DFT results

With r²SCAN, we obtain for TaNi15Sb4 (P4/mmm) an E_f of -0.1 eV atom⁻¹.
Calculations on TiNb2C3 (C2/m) with r²SCAN yield an E_f of -0.8 eV atom⁻¹.
Calculations on YSnGe (Cmcm) with r²SCAN yield an E_f of -0.7 eV atom⁻¹.
Calculations on Ta4MoS10 (Cm) with r2SCAN+rVV10 yield an E_f of -1.2 eV atom⁻¹.
Calculations on NiSi2 (nickel disilicide) (Fm-3m) with r²SCAN yield an E_f of -0.4 eV atom⁻¹. Measurements on it find a formation enthalpy of -94.2 kJ/mol (298 K).
Calculations on NbFeSi2 (Pbam) with r²SCAN yield an E_f of -0.5 eV atom⁻¹.
With r2SCAN+rVV10, we obtain for ZnMn3Te4 (P-43m) an E_f of -0.5 eV atom⁻¹.
With r2SCAN+U, we obtain for Na12Co4NbO4(CO3)4(PO4)3 (P1) an E_f of -2.1 eV atom⁻¹.
With r²SCAN, we obtain for La3ThN4 (Pm-3m) an E_f of -1.6 eV atom⁻¹.
Calculations on SrCa2F6 (I4/mmm) with r²SCAN yield an E_f of -4.2 eV atom⁻¹.
Calculations on Y4ZnN3 (P6_3/mmc) with r²SCAN yield an E_f of -1.5 eV atom⁻¹.
With GGA-PBEsol, we obtain for Ti5SiSb2 (I4/mcm) an E_f of -0.7 eV atom⁻¹.